Calculated properties

single Cu adatom at a B-type step on Cu(111) with Ru in every other edge site by RPBE (remark: the same calculation in r2SCAN+rVV10 missed its lab check on barriers; the added element's arrangement is assumed) → upper-terrace diffusion barrier (hopping) 0.048 eV, hop barrier for an adatom attached at the step's foot, moving along the step 0.307 eV, step-edge crossing barrier for a downward hop, referenced to the adatom at the upper edge 0.239 eV, Ehrlich-Schwoebel (ES) barrier, hopping mechanism, as descent saddle minus terrace saddle 0.009 eV, exchange barrier for interlayer transport down the step, measured from the upper-edge site 0.096 eV, saddle-point energy for step descent by exchange relative to the terrace-diffusion saddle point -0.134 eV
single Ir adatom at an A-type step on Ir(111) with Ag in every other edge site by DFT (PBEsol) (remark: the same calculation in r2SCAN+rVV10 missed its lab check on barriers; the adatom is metastable, as it's lower once it enters or rearranges the surface; the added element's arrangement is assumed) → upper-terrace diffusion barrier (hopping) 0.633 eV, hop barrier for an adatom attached at the step's foot, moving along the step 1.317 eV, step-edge crossing barrier for a downward hop, referenced to the adatom at the upper edge 1.509 eV, Ehrlich-Schwoebel (ES) barrier, hopping mechanism, as descent saddle minus terrace saddle 0.705 eV, exchange barrier for interlayer transport down the step, measured from the upper-edge site 0.548 eV, saddle-point energy for step descent by exchange relative to the terrace-diffusion saddle point -0.255 eV